* Sc3As2S(10-10) surface (space group P-3m1), 6.5 Å film: PET-MAD-S 1.6 (machine-learned potential) surface energy 1.91 J/m2
* Ga2CuHf2 (space group P4/mbm): r2SCAN energy of formation -0.45 eV/atom
* Cu2Np2RbCsS6 (space group Amm2): HISS net moment 0.50 μB/atom
* IrSb (space group P63/mmc), (11-20) surface, 10.0 Å film: r2SCAN mean distance to the nearest neighbour 2.627 Å, distance between the film's outermost nuclei 8.259 Å, shortest distance between two atoms 2.547 Å